Computed values

At the DFT-HSE06 level, palladium titanium sulfide (PdTi$_5$S$_{10}$) (space group P$\bar{1}$, No. 2) shows a computed band gap of 0.0 eV.